At the transition-state theory on optB88-vdW//r2SCAN+rVV10 level, the reaction [C4H9S]* + Ru(EtCp)2 → EtCp* + [C4H9S]Ru(EtCp) (Ru(EtCp)2 = bis(ethylcyclopentadienyl)ruthenium) at a full inhibitor layer of butanethiol (bound by BuSH + OH* → C4H9S* + H2O; 5.8 per nm²) on hydroxylated (0001) face of hexagonal La<sub>2</sub>O<sub>3</sub> at an areal OH density of 10.0 nm⁻² (1.20 nm² surface unit cell, gas-phase pressure of 10 Pa) (remark: not checked against measurements; from a constrained structure, not a true saddle; the slab has a lower form; the surface has many forms, and lower ones may exist; with estimated vibrations) shows a log10 γ (γ = reaction probability per collision) at 250 °C of -101.8.